Computed values

Task: estimate the r2SCAN result for BaLa3Au4 (Pm).
Answer: reflectivity for light of wavelength 450 nm 33 %, reflectivity for light of wavelength 550 nm 55 %, reflectivity for light of wavelength 633 nm 60 % and reflectivity for light of wavelength 650 nm 61 %

Q: What does r2SCAN give for Cu3Ag intermetallic (P4/nmm, tetragonal)?
A: The reflectivity for light of wavelength 450 nm is 59 %, the reflectivity for light of wavelength 550 nm is 67 %, the reflectivity for light of wavelength 633 nm is 77 % and the reflectivity for light of wavelength 650 nm is 80 %.

Task: estimate the r2SCAN result for the iridium zinc germanide Ir2ZnGe (P4/mmm, tetragonal).
Answer: reflectivity for light of wavelength 450 nm 48 %, reflectivity for light of wavelength 550 nm 48 %, reflectivity for light of wavelength 633 nm 50 % and reflectivity for light of wavelength 650 nm 50 %

Q: What does r2SCAN give for the copper cobalt iridium sulfide CuCoIrS4 (Imma, orthorhombic)?
A: The reflectivity for light of wavelength 450 nm is 33 %, the reflectivity for light of wavelength 550 nm is 39 %, the reflectivity for light of wavelength 633 nm is 38 % and the reflectivity for light of wavelength 650 nm is 37 %.